Calculated properties

With DFT-r2SCAN, we obtain for triclinic ZnHfMoO6 (P-1, No. 2) a volume of 11.5 Å³/atom. With DFT-r2SCAN, we obtain for Ru2IrO6 (Pnnm) a magnetic moment of 0.00 μB/atom. Calculations on orthorhombic FePd2Se2 (Ibam, No. 72) with DFT-r2SCAN yield a density of 8.49 g/cm³, an energy above competing phases of 90 meV/atom, a cohesive energy of 3.84 eV/atom and a states at Fermi level of 0.47 per eV per atom. Calculations on InO (I4/mmm) with DFT-r2SCAN yield a bulk modulus of 96 GPa. With r2SCAN+rVV10, we obtain for trigonal GaAlSbSe (P-3m1, No. 164) a bulk modulus of 38 GPa. With r2SCAN+rVV10, we obtain for Zn2InCrS5 (Cm) a density of 4.28 g/cm³, an energy above competing phases of 64 meV/atom and a cohesive energy of 3.69 eV/atom. With LAK, we obtain for hexagonal NaCaP (P-62m, No. 189) a magnetic moment of 0.00 μB/atom. Calculations on SrLa2ZnO5 (Ccce) with DFT-r2SCAN yield a magnetic moment of 0.00 μB/atom. With r2SCAN+rVV10, we obtain for monoclinic TiSeF8 (P21/c, No. 14) a formation energy of -2.74 eV/atom. Calculations on orthorhombic Ru2P2Se (Pnma, No. 62) with r2SCAN+rVV10 yield a formation energy of -0.53 eV/atom. Calculations on rhombohedral Sr3Mn2Sb2Te2 (R-3m, No. 166) with r2SCAN+rVV10 yield a formation energy of -1.27 eV/atom. With DFT-r2SCAN, we obtain for Ga2ZrO3 (P21/c) a formation energy of -2.42 eV/atom. With DFT-r2SCAN, we obtain for rhombohedral NiPd (R-3m, No. 166) a largest atomic moment of 1.04 μB, a magnetisation of 0.52 T and a size of the spin polarisation at Fermi level of 45 %. Calculations on monoclinic Ru2AgP3 (Pm, No. 6) with r2SCAN+rVV10 yield a volume of 14.8 Å³/atom. Calculations on orthorhombic GdMoO3 (Pnma, No. 62) with r2SCAN+U yield a bulk modulus of 186 GPa. With DFT-HSE06, we obtain for orthorhombic LiCN (Cmcm, No. 63) a calculated band gap of 0.00 eV. With DFT-r2SCAN, we obtain for orthorhombic ZrTi2Si (Cmcm, No. 63) a volume of 17.8 Å³/atom. With DFT-r2SCAN, we obtain for monoclinic CoNbTe2(100) (P21/c, No. 14) a work function of 4.46 eV. With r2SCAN+rVV10, we obtain for tetragonal Ag(BF4)F (P4/n, No. 85) a formation energy of -2.34 eV/atom. With DFT-r2SCAN, we obtain for orthorhombic SrCaGe2O6 (Pmc21, No. 26) a magnetic moment of 0.00 μB/atom. Calculations on rhombohedral GaTiN (R-3m, No. 166) with DFT-r2SCAN yield a magnetic moment of 0.00 μB/atom. With DFT-r2SCAN, we obtain for Na3Mg2Hf2O6N (C2/m) a bulk modulus of 123 GPa. With r2SCAN+U, we obtain for Sr2CrTiO6 (P4/mmm) a magnetic moment of 0.00 μB/atom. Calculations on monoclinic Mn2Ni3Ga (C2/m, No. 12) with DFT-r2SCAN yield a density of 8.11 g/cm³, an energy above competing phases of 9 meV/atom, a cohesive energy of 4.22 eV/atom and a states at Fermi level of 0.36 per eV per atom. With DFT-r2SCAN, we obtain for rhombohedral GdSc3O6 (R-3m, No. 166) a density of 5.23 g/cm³, an energy above competing phases of 239 meV/atom and a cohesive energy of 6.90 eV/atom. Calculations on monoclinic Rb5Zr4F21 (P21, No. 4) with r2SCAN+rVV10 yield a shear modulus of 16 GPa and a Young's modulus of 41 GPa. With DFT-r2SCAN, we obtain for monoclinic Na2CoAlO4 (Pc, No. 7) a bulk modulus of 84 GPa. With DFT-r2SCAN, we obtain for trigonal CaIr3 (P3m1, No. 156) a density of 15.05 g/cm³, an energy above competing phases of 41 meV/atom, a cohesive energy of 6.23 eV/atom and a states at Fermi level of 0.78 per eV per atom. Calculations on La3NiO4 (P3m1) with DFT-r2SCAN yield a volume of 16.5 Å³/atom. With r2SCAN+rVV10, we obtain for trigonal ZnGaPO (P3, No. 143) a density of 4.84 g/cm³, an energy above competing phases of 95 meV/atom and a cohesive energy of 3.80 eV/atom. Calculations on rhombohedral Zn2ScAlS5 (R3m, No. 160) with HSE06, on optB86b-vdW's cells yield a change in the HSE06 band gap for 1% of stretch in the plane of 46 meV. With r2SCAN+rVV10, we obtain for trigonal AlSn2Bi (P3m1, No. 156) a density of 5.86 g/cm³, an energy above competing phases of 55 meV/atom, a cohesive energy of 3.25 eV/atom and a states at Fermi level of 0.01 per eV per atom.